{"compound": "BiIn₂O₆Sb", "space_group": "No. 31", "system": "uniaxial [001] strain of -1%", "method": "r2SCAN", "static relative permittivity": 27.3}
{"compound": "Ta3Nb3Cd3Ag", "space_group": "Amm2", "method": "r2SCAN", "DOS within ~0.4 eV of E_F [states/eV per atom]": 0.575, "maximum zone-centre phonon frequency ω_max of the modelled cell [1/cm]": 209.1, "mixing energy relative to Ta₆Cd₃Ag and Nb₆Cd₃Ag in the Amm2 structure [meV atom⁻¹]": -1.867}
{"compound": "BrTeY", "space_group": "No. 129", "method": "vdW-DF2", "wavenumber of the lowest-lying optical phonon at the Brillouin zone centre (negative if imaginary) [1/cm]": 50.64}
{"compound": "EuIr₂Ti₂", "space_group": "No. 139", "method": "HSE12s", "computed E_g [eV]": 0.00}